Simulation summary

- amorphous Si3N4 bearing 4.3 NH2 groups and 4.3 NH groups per square nanometer, C atom (bonded to 3 H and C; one of 2 alike) of intact adsorbed AlMe2(OiPr), coverage 0.86 per nm²: HSE06 ΔSCF on r²SCAN+rVV10 geometries (remark: its lab check passed, but had no case like this; one small patch, and a learned potential made the glass; the surface is metastable, as it has a lower form) core-level C 1s binding energy (from the vacuum level of the adsorbate-free surface, calibrated to one measured line) 288.45 eV
- hydroxylated monoclinic ZrO2(-111), with 4.5 bridging OH per nm², C atom (in C6H6N; bonded to H and 2 C, and to Zr of the surface) of the adsorbed product of the step OH* + aniline → NHPh* + H2O, coverage 0.75 per nm²: HSE06 ΔSCF on r²SCAN+rVV10 geometries (remark: its lab check passed, but had no case like this; the product may have lower forms) core-level C 1s binding energy (from the vacuum level of the adsorbate-free surface, calibrated to one measured line) 288.51 eV
- uncovered (0001) face of ruthenium, C atom (in C5H4; bonded to H and 2 C, and to Ru of the surface; C-C 1.41 to 1.47 Å, C-surface Ru 2.46 Å; one of 2 alike) of the adsorbed product of the step C5H5* → C5H4* + H* (earlier: Cp is adsorbed alone), coverage 0.99 per nm²: r²SCAN ΔSCF on r²SCAN+rVV10 geometries (remark: its lab check passed, but had no case like this; the product may have lower forms) core-level C 1s binding energy (from the Fermi level, calibrated to one measured line) 284.06 eV
- gaseous N,N-dimethylpropylamine (NMe2Pr), C atom (bonded to 3 H and C), isolated molecule: HSE06 ΔSCF on r²SCAN+rVV10 geometries core-level C 1s binding energy (from the vacuum level, calibrated to one measured line) 290.30 eV, core-level C 1s binding-energy shift (relative to C bonded to 4 H in gaseous CH4) -0.54 eV
- amorphous SiO2 with a surface Si-CH3 density of 4.1 nm⁻², C atom (in C3H6O2; bonded to 3 H and C) of reacted EtCOOH (turned into C4H9O2 (with CH3 from the slab, on Si)), coverage 0.69 per nm²: PBEsol ΔSCF on r²SCAN+rVV10 geometries (remark: its lab check passed, but had no case like this; one small patch, and a learned potential made the glass; other products may be lower) core-level C 1s binding energy (from the vacuum level of the adsorbate-free surface, calibrated to one measured line) 289.78 eV
- clean TiN(100) surface, C atom (bonded to 2 H, C and Al, and to Ti of the surface) of intact adsorbed AlEt3, coverage 0.86 per nm²: r²SCAN ΔSCF on r²SCAN+rVV10 geometries (remark: its lab check passed, but had no case like this; the hole is probably overscreened in this small cell) core-level C 1s binding energy (from the Fermi level, calibrated to one measured line) 284.69 eV
- uncovered (110) face of molybdenum, C atom (bonded to H, 2 C and Zr; one of 5 alike) of intact adsorbed ZrCp(NMe2)3, coverage 0.89 per nm²: r²SCAN ΔSCF on r²SCAN+rVV10 geometries (remark: its lab check passed, but had no case like this; the hole is probably overscreened in this small cell; a charge-transfer final state, so the main line may lie higher) core-level C 1s binding energy (from the Fermi level, calibrated to one measured line) 285.21 eV
- amorphous Al2O3 with 7.2 OH groups/nm², C atom (bonded to 3 H and N) of intact adsorbed HNEtMe, coverage 0.90 per nm²: PBEsol ΔSCF on r²SCAN+rVV10 geometries (remark: one small patch, and a learned potential made the glass; the surface is metastable, as it has a lower form) core-level C 1s binding energy (from the vacuum level of the adsorbate-free surface, calibrated to one measured line) 291.26 eV